Simulation summary

r²SCAN gives K2Mg(SO4)2·6H2O (P21/c) a field gradient Vzz (K) of -0.58 ×10²¹ V/m², a field gradient's asymmetry (K) of 0.85, a quadrupole coupling size (K) of 0.846 MHz, a highest NQR line (K) of 0.472 MHz, a field gradient Vzz (Mg) of -1.16 ×10²¹ V/m² and a field gradient's asymmetry (Mg) of 0.33.
r²SCAN gives Co2Ni7Y3 (R-3m) a field gradient Vzz (Co) of -3.55 ×10²¹ V/m², a field gradient's asymmetry (Co) of 0.00, a quadrupole coupling size (Co) of 36.0 MHz and a highest NQR line (Co) of 7.72 MHz.
r²SCAN gives Ir2NiSc3Sn3 (P-62m) a field gradient Vzz (Sc) of 3.62 ×10²¹ V/m², a field gradient's asymmetry (Sc) of 0.50, a quadrupole coupling size (Sc) of 19.3 MHz, a highest NQR line (Sc) of 4.02 MHz, a field gradient Vzz (Ni) of 4.55 ×10²¹ V/m² and a field gradient's asymmetry (Ni) of 0.00.
r²SCAN gives CoLa8Ru2 (C2/m) a field gradient Vzz (Co) of 4.62 ×10²¹ V/m², a field gradient's asymmetry (Co) of 0.55, a quadrupole coupling size (Co) of 46.9 MHz, a highest NQR line (Co) of 9.73 MHz, a field gradient Vzz (Ru) of -13.0 ×10²¹ V/m² and a field gradient's asymmetry (Ru) of 0.08.
r²SCAN+rVV10 gives TiBi4 (Ibam) a field gradient Vzz (Ti) of -4.51 ×10²¹ V/m², a field gradient's asymmetry (Ti) of 0.31, a quadrupole coupling size (Ti) of 26.9 MHz and a highest NQR line (Ti) of 5.72 MHz.
r²SCAN predicts that Au8Mg (I4/mmm) has a field gradient Vzz (Mg) of -0.18 ×10²¹ V/m², a field gradient's asymmetry (Mg) of 0.11, a quadrupole coupling size (Mg) of 0.884 MHz and a highest NQR line (Mg) of 0.265 MHz.
r²SCAN predicts that Ni3Cu2Ge2 (R-3m) has a field gradient Vzz (Cu) of -3.29 ×10²¹ V/m², a field gradient's asymmetry (Cu) of 0.00, a quadrupole coupling size (Cu) of 17.5 MHz, a highest NQR line (Cu) of 8.74 MHz, a field gradient Vzz (Ge) of 10.5 ×10²¹ V/m² and a field gradient's asymmetry (Ge) of 0.00.
r²SCAN predicts that Y6In2Al (P-62m) has a field gradient Vzz (In) of 17.1 ×10²¹ V/m², a field gradient's asymmetry (In) of 0.00, a quadrupole coupling size (In) of 320 MHz, a highest NQR line (In) of 53.3 MHz, a field gradient Vzz (Al) of 0.54 ×10²¹ V/m² and a field gradient's asymmetry (Al) of 0.00.
r²SCAN+rVV10 predicts that Cu2SiTe3 (Fdd2) has a field gradient Vzz (Si) of -2.33 ×10²¹ V/m² and a field gradient's asymmetry (Si) of 0.79.
r²SCAN+rVV10 gives BaLa3S4 (P63/mmc) a field gradient Vzz (Ba) of -9.18 ×10²¹ V/m², a field gradient's asymmetry (Ba) of 0.00, a quadrupole coupling size (Ba) of 52.4 MHz and a highest NQR line (Ba) of 26.2 MHz.
r²SCAN+rVV10 predicts that Ba6PdN2 (C2/m) has a field gradient Vzz (N) of 1.11 ×10²¹ V/m², a field gradient's asymmetry (N) of 0.48, a quadrupole coupling size (N) of 0.547 MHz and a highest NQR line (N) of 0.476 MHz.
r²SCAN gives CFO3Tl3 (P63/m) a field gradient Vzz (Tl) of -13.0 ×10²¹ V/m², a field gradient's asymmetry (Tl) of 0.95, a field gradient Vzz (C) of 2.99 ×10²¹ V/m², a field gradient's asymmetry (C) of 0.00, a field gradient Vzz (O) of 11.0 ×10²¹ V/m² and a field gradient's asymmetry (O) of 0.85.